Simulation summary

According to HSE06 on r2SCAN geometries, an O vacancy (charge +1; the missing O was bonded to 1 In, 1 Ga and 1 Zn; nearest metals Zn at 1.7 Å, Ga at 2.1 Å, In at 2.5 Å, Ga at 3.2 Å and Ga at 3.5 Å) in amorphous InGaZnO4 cooled from the melt at 270 K/ps (remark: not checked against measurements; a learned potential made the glass; this form is never the stable one in HSE06) has a standard deviation of the whole ESR pattern from In, Ga and H hyperfine splittings of 45.7 mT, a standard deviation of the whole ESR pattern from In, Ga and H hyperfine splittings (without the nucleus that adds most) of 13.2 mT and a participation ratio of the spin (as a share of a cell of about 170 atoms) of 0.047.